Sn$_2$PbSi (P3m1, trigonal), under 3 GPa
functional: HSE06 hybrid DFT
theoretical band gap: 0.00 eV

HgMoO$_4$ (C2/c, monoclinic), (100) plane strained biaxially by -2.4%
functional: r2SCAN meta-GGA
strain normal to the (100) plane: 1.763 %